We ran PBEsol on baddeleyite-type TiO2 (P21/c) and found that its minimum first-shell distance around Ti is 1.871 Å and its maximum first-shell Ti–neighbour separation r<sub>max</sub> is 2.179 Å.

We ran r2SCAN on monoclinic ZrTiPd<sub>2</sub>Si<sub>4</sub> (Pm, no. 6) and found that its minimum first-shell distance around Ti is 2.587 Å and its maximum first-shell Ti–neighbour separation r<sub>max</sub> is 2.723 Å.